Calculated properties

compound & system & theory & remark & energy of the transition state less that on the clean surface, both relative to the gas [eV] \\
\hline
reaction H$_2$* → 2 H* on Rh(111) precovered with 2.5 Me-amd per nm² & 1.57 nm² cell, Me-amd: N,N'-dimethylacetamidinate & rev-vdW-DF2 & this method missed its lab check on clean surfaces' barriers; the clean surface's cell may differ in width & 0.10 \\
reaction Ru(acac)2* → Ru(acac)* + acac* on Al-terminated RuAl(100) precovered with 7.4 Al per nm² & 1.61 nm² cell, acac: acetylacetonate & rev-vdW-DF2 & this method missed its lab check on clean surfaces' barriers; the clean surface was searched harder than the layer; it binds differently on the clean surface; the clean surface's cell may differ in width & -0.51 \\
reaction Al(CH3)* → Al* + CH3* on Al-terminated Al3Ti(110) precovered with 10.7 C per nm² & 1.4 nm² cell & optB88-vdW//rev-vdW-DF2 & the same calculation in rev-vdW-DF2 missed its lab check on clean surfaces' barriers; the layer has a lower arrangement that the search missed; the saddle has no imaginary mode on a rigid slab; the surface itself rearranges; may include a further rebuilding of the surface & -1.64 \\
reaction HCl* + O* → OH* + Cl* on Ru(0001) precovered with 9.8 O per nm² & 1.02 nm² cell & rev-vdW-DF2 & this method missed its lab check on clean surfaces' barriers; the clean surface's value is doubtful & 0.86 \\
acetylacetonate loss Ir(acac)(CO)$_2$* → Ir(CO)$_2$* + acac* over Ir(211) carrying a preadsorbed Si layer of 2.2 per nm² & 1.82 nm² cell, acac: acetylacetonate & optB88-vdW//rev-vdW-DF2 & the same calculation in rev-vdW-DF2 missed its lab check on clean surfaces' barriers; the saddle has no imaginary mode on a rigid slab; it binds differently on the clean surface & 1.61 \\
the reaction Mo((CH3)3CN)2(N(CH3)2)2* → Mo(CH3C(CH2)(CH3)N)((CH3)3CN)(N(CH3)2)2* + H* on Mo(110) precovered with 5.7 CH3 per nm² & 1.75 nm² cell & r2SCAN+rVV10//rev-vdW-DF2 & the same calculation in rev-vdW-DF2 missed its lab check on clean surfaces' barriers; getting through the layer probably has a higher barrier; it binds differently on the clean surface & 4.15 \\
elementary step AlH(CH$_3$)$_2$* → AlH(CH$_3$)* + CH$_3$* on RhAl(110) (Al/Rh termination) precovered with 3.0 CH$_2$CHCH$_2$ per nm² & 1.01 nm² cell & optB88-vdW//rev-vdW-DF2 & the same calculation in rev-vdW-DF2 missed its lab check on clean surfaces' barriers; the saddle has no imaginary mode on a rigid slab; the clean surface's value is doubtful & 0.72 \\
reaction Ni(tmeda)Cl2* → Ni(CH3N(CH2)CH2CH2N(CH3)CH3)Cl2* + H* on Ni/Si-terminated NiSi(111) precovered with 2.6 N(CH3)2 per nm² & 1.54 nm² cell, tmeda: tetramethylethylenediamine & RPBE//rev-vdW-DF2 & the barrier may be too low, as DFT didn't follow the whole path; may be bound too weakly, as this method favours another spin; it binds differently on the clean surface & 1.52 \\
reaction Al(CH3)3* → Al(CH3)2* + CH3* on Al/Sc-terminated Al3Sc(111) precovered with 2.5 (MeCp) per nm² & 2.03 nm² cell & optB88-vdW//rev-vdW-DF2 & the same calculation in rev-vdW-DF2 missed its lab check on clean surfaces' barriers; the surface itself rearranges; the layer rearranges into a higher form than its reference, and a lower one may exist; may include a further rebuilding of the surface; it binds differently on the clean surface; the clean surface's cell may differ in width & 0.62 \\
SiH$_2$Cl$_2$* → SiHCl$_2$* + H* on the Si-terminated tetragonal WSi$_2$(112) surface with 9.6 CO/nm² preadsorbed & 1.24 nm² cell & r2SCAN+rVV10//rev-vdW-DF2 & the same calculation in rev-vdW-DF2 missed its lab check on clean surfaces' barriers; the layer has a lower arrangement that the search missed; the surface itself rearranges; counts from the reactant's rearranged layer; the top may be too high, as its layer is in a higher form than the reactant's; the search may have missed a lower arrangement of the layer; may include a further rebuilding of the surface; the layer is metastable; only an estimate, as no saddle converged; it binds differently on the clean surface & 1.47 \\
elementary step SiH$_3$N(CH$_3$)$_2$* → SiH$_2$N(CH$_3$)$_2$* + H* on the Co/Si-terminated CoSi(100) surface precovered by 0.6 iPr-dad nm⁻² & 1.56 nm² cell, iPr-dad: 1,4-diisopropyl-1,4-diazabutadiene & r2SCAN+rVV10//rev-vdW-DF2 & the same calculation in rev-vdW-DF2 missed its lab check on clean surfaces' barriers; the slab's lower magnetic state isn't used; the clean surface's cell may differ in width & 0.20 \\
reaction Al(CH3)2Cl* → Al(CH3)2* + Cl* on Al-terminated θ-CuAl2(001) precovered with 2.2 dmap per nm² & 1.83 nm² cell, dmap: 1-dimethylamino-2-propoxide & rev-vdW-DF2 & this method missed its lab check on clean surfaces' barriers; the surface itself rearranges; getting through the layer probably has a higher barrier; it binds differently on the clean surface; the clean surface's cell may differ in width & 0.02 \\